{"formula": "pristine rutile SnO2(110) after adsorption of 4.7 HBr/nm²", "case": "simulation cell with a 1.29 nm² cross-section parallel to the surface", "xc": "rev-vdW-DF2//r2SCAN+rVV10", "remark": "sensitive to the slab's thickness", "shift of the vacuum level from the unmodified surface (against the potential deep in the slab) [eV]": -0.79}